Calculated properties

* W(110) (clean surface), reaction Mo(PhEt)2 → C16H19Mo* + H* (by C-H scission; Mo(PhEt)2 = bis(ethylbenzene)molybdenum) at a full inhibitor layer of 3-hexyne (bound by hexyne → C6H9* + ½ H2; 3.4 per nm²), less one molecule per cell,, 1.48 nm² cell: r2SCAN+rVV10 q_B(reacting W, TS) from Bader charge analysis 0.17 e, q_B(reacting C, TS) from Bader charge analysis -0.29 e, q_B(reacting H, TS) from Bader charge analysis -0.22 e